the P21/c monoclinic phase of HfO2 with Ge dopants occupying 25% of cation sites (zero pressure, one Hf24Ge8O64 SQS) was studied in GGA-PBEsol (remark: not checked against measurements; the monoclinic phase is strongly distorted), where its shortest edge of the pseudocubic cell equals 4.998 Å, its middle edge of the pseudocubic cell equals 5.017 Å and its longest edge of the pseudocubic cell equals 5.335 Å.